DFT results

At the r2SCAN level, C15 Al2Sc shows a shear modulus of 79 GPa and an E-modulus of 186 GPa.

According to r2SCAN, BiO2Y2 in I4/mmm has a shear modulus of 36 GPa and an E-modulus of 93 GPa.

According to r2SCAN, B4NbV in P6/mmm has a shear modulus of 234 GPa and an E-modulus of 554 GPa.

According to r2SCAN, B2Cr2Si in P63/mmc has a shear modulus of 131 GPa and an E-modulus of 326 GPa.

At the r2SCAN level, Ca3PCl3 in Pm-3m shows a shear modulus of 30 GPa and an E-modulus of 73 GPa.

At the r2SCAN level, Au2Ge2Th in C2/m shows a shear modulus of 36.5 GPa and an E-modulus of 98 GPa.

According to r2SCAN+rVV10, rock-salt gadolinium monoarsenide has a shear modulus of 55.9 GPa and an E-modulus of 136 GPa.

According to PBE, AuDyGa in Pnma has a shear modulus of 46.3 GPa and an E-modulus of 119 GPa.